With PBEsol, we obtain for atomic F_ads on the (111) face of Ir (space group No. 225) (F adsorbed mid-terrace on unreconstructed vicinal (332), coordinated to 1 terrace Ir, close-packed B-type steps (triangular microfacet), terrace width 12.5 Å, one F per 8.1 Å of step) (remark: converged only to about 0.04 eV) a change in the work function from the clean surface's of 0.32 eV. Calculations on the In solute atom at the (110) surface of W (space group No. 229) (stepped (5 4 -1) surface without reconstruction, 11.6 Å terraces, steps parallel to [1-11], one first-layer W at the terrace center replaced by In for every 8.2 Å of step) with PBEsol (remark: converged only to about 0.04 eV) yield a change in the work function from the clean surface's of -0.06 eV.